DFT results

[r2SCAN] Ag substituting for Al at the Σ5 (310)[001] symmetric tilt grain boundary in CsCl-type RhAl, most stable site, one solute atom per 0.84 nm²: shortest Ag-Rh distance from the solute = 2.75 Å, shortest Ag-Al distance from the solute = 2.86 Å, Voronoi volume of the Ag solute = 16.5 Å³